First-principles data

compound & space group & functional & result \\
\hline
Co$_3$CrO$_8$ & Cc, no. 9 & r2SCAN+U & 46 component of the elastic stiffness tensor in Voigt notation -0.6 GPa \\
Ca$_2$Pt$_3$AuGe$_4$ & P$\bar{4}$m2, no. 115 & r²SCAN & 11 component of the elastic stiffness tensor in Voigt notation 159 GPa; 12 component of the elastic stiffness tensor in Voigt notation 67.5 GPa; 13 component of the elastic stiffness tensor in Voigt notation 102 GPa; 33 component of the elastic stiffness tensor in Voigt notation 167 GPa; 44 component of the elastic stiffness tensor in Voigt notation 25.9 GPa; 66 component of the elastic stiffness tensor in Voigt notation 12.1 GPa \\
NiAgZn$_4$ & C2/m, no. 12 & r²SCAN & 46 component of the elastic stiffness tensor in Voigt notation -5.6 GPa \\
VW$_3$(PO$_4$)$_6$ & P1, no. 1 & r2SCAN+U & 24 component of the elastic stiffness tensor in Voigt notation -5.4 GPa; 25 component of the elastic stiffness tensor in Voigt notation -6.8 GPa; 26 component of the elastic stiffness tensor in Voigt notation 0.4 GPa; 34 component of the elastic stiffness tensor in Voigt notation 6.7 GPa; 35 component of the elastic stiffness tensor in Voigt notation -1.6 GPa; 36 component of the elastic stiffness tensor in Voigt notation -0.4 GPa \\
MoO(P$_2$O$_7$) & C2/m, no. 12 & r2SCAN+rVV10 & 11 component of the elastic stiffness tensor in Voigt notation 36.8 GPa; 12 component of the elastic stiffness tensor in Voigt notation 25.5 GPa; 13 component of the elastic stiffness tensor in Voigt notation 31.6 GPa; 22 component of the elastic stiffness tensor in Voigt notation 257 GPa; 23 component of the elastic stiffness tensor in Voigt notation 106 GPa; 33 component of the elastic stiffness tensor in Voigt notation 265 GPa \\
Au$_5$Si$_2$Bi$_2$ & P$\bar{1}$, no. 2 & r²SCAN & 11 component of the elastic stiffness tensor in Voigt notation 70.0 GPa; 12 component of the elastic stiffness tensor in Voigt notation 56.7 GPa; 13 component of the elastic stiffness tensor in Voigt notation 57.9 GPa; 22 component of the elastic stiffness tensor in Voigt notation 98.1 GPa; 23 component of the elastic stiffness tensor in Voigt notation 78.4 GPa; 33 component of the elastic stiffness tensor in Voigt notation 153 GPa \\
Ti$_3$Au$_4$Al$_2$ & P$\bar{3}$m1, no. 164 & r²SCAN & 11 component of the elastic stiffness tensor in Voigt notation 214 GPa; 12 component of the elastic stiffness tensor in Voigt notation 118 GPa; 13 component of the elastic stiffness tensor in Voigt notation 97.4 GPa; 33 component of the elastic stiffness tensor in Voigt notation 249 GPa; 44 component of the elastic stiffness tensor in Voigt notation 26.4 GPa; 14 component of the elastic stiffness tensor in Voigt notation -27.1 GPa \\
TaRuAs & Pnma, no. 62 & r²SCAN & 44 component of the elastic stiffness tensor in Voigt notation 90.3 GPa; 55 component of the elastic stiffness tensor in Voigt notation 112 GPa; 66 component of the elastic stiffness tensor in Voigt notation 92.9 GPa \\